| compound | symmetry | system | theory | computed direct band gap [eV] | experiment |
|---|---|---|---|---|---|
| orthorhombic Sb$_{2}$Se$_{3}$ | Pnma | +1.5% shear strain between [001] and [010] | DD-RSH-CAM | 1.367 | unstrained Sb2Se3 (Pnma): smallest direct gap 1.22 eV |